DFT results

Within PBE+D3(BJ), CdI2-type platinum diselenide (-3% biaxial strain in the (0001) plane) (remark: without LO-TO splitting) is found to have an ω_max(Γ) of 223 cm⁻¹.